BiZn2ScO6 (R3) | r2SCAN meta-GGA | bulk over shear modulus: 2.42 | longitudinal sound speed: 6.15 km/s | transverse sound speed: 3.18 km/s | mean sound speed: 3.56 km/s | Debye temperature: 467 K | minimum lattice thermal conductivity: 1.4 W/(m K)
FeAsO4 (P-1) | r²SCAN+U | shear modulus: 28.6 GPa | Young's modulus: 68.0 GPa | Poisson ratio: 0.19 | density: 3.92 g/cm³ | hydrostatic bulk modulus: 23.1 GPa | universal anisotropy index: 4.1 [expt.: FeAsO4 (monoclinic, P21/c): density 4.32 g/cm³ (single crystal, specific gravity)]